First-principles data

We ran r2SCAN+rVV10 on neutral interstitial fluorine in GeBiTe3 (space group P-1, triclinic) (30-atom supercell, elemental reference states) and found that its defect formation energy is -2.79 eV.
We ran r2SCAN on a neutral cadmium-on-zinc antisite defect in MgCd2ZnO4 (space group P2/m, monoclinic) (32-atom supercell, elemental reference states) and found that its defect formation energy is 0.79 eV.
When a neutral In vacancy (site 1 of 3) in Ca2RhIn8 (space group P4/mmm) (33-atom cell, from the pure elements) is calculated with PBEsol, the defect formation energy is 0.89 eV.
We ran HSE06 on a neutral vacant magnesium site (site 3 of 3) in Mg3MoO6 (space group R3, rhombohedral) (70-atom supercell, elemental reference states) (remark: doubtful: it includes the strain energy of another functional's geometry) and found that its defect formation energy is 9.39 eV.